Simulation summary

- NbCo2CdP3 (P4/nmm): r2SCAN+rVV10 formation energy per atom -0.4 eV per atom
- Ba2LaGaS5 (Pnma): r2SCAN formation energy per atom -2.1 eV per atom
- MgCrAs (P4/nmm): r2SCAN+rVV10 formation energy per atom -0.5 eV per atom
- Tl3Cu8Co2S8 (I4/mmm): r2SCAN formation energy per atom -0.3 eV per atom